Computed values

DFT (LDA) run on CoAgCu2 (space group P4/mmm), at 2.5 GPa finished: net magnetic moment = 0.37 μB/atom